Computed values

Within r²SCAN, Mg$_3$ScAl$_5$Si$_3$N$_{12}$ in P1 is found to have a mass density of 3.24 g/cm^3 and a crystal binding energy relative to isolated atoms of 5.62 eV/atom.
Within r²SCAN, Ba$_4$SiB$_9$N$_9$F$_{12}$ in P3 is found to have a total magnetic moment per atom of 0.00 Bohr magnetons per atom.
Within HSE06, Li$_2$ZnSiTe$_4$ in I$\bar{4}$2m is found to have a mean atomic volume of 28.9 Å³ per atom.
beta-SrCN$_2$ was studied in HSE06, where its calculated E$_g$ (direct) equals 5.42 eV.
MgNi$_2$Si$_2$ in I4/mmm was studied in r²SCAN, where its ρ(300 K) for 8 nm × 8 nm wire from r2SCAN equals 25.8 μΩ-cm.
CuAsTe in P2$_1$/m was studied in r2SCAN, from the optical spectrum, where its Drude plasma frequency equals 4.45 eV.
Within r2SCAN+rVV10, HgCdAsBr in Pmma is found to have a m$_h$* along the heaviest direction of 6.68 m0, a separation ΔE between the top valence band and the next lower band at the hole band edge of 0.20 eV, a minimum energy separation to the next conduction band for states near the CBM of 0.83 eV, a smallest energy separation to the next band among states near the valence band maximum of 0.00 eV, a splitting between the spin-up and spin-down conduction band minima of 0.00 eV and an absolute VBM offset between spin channels of 0.00 eV.
InCl in P63mc was studied in r²SCAN, where its formation enthalpy equals -0.86 eV/atom. Experimentally, InCl (P213) has a formation enthalpy of -186.3 kJ/mol (298 K).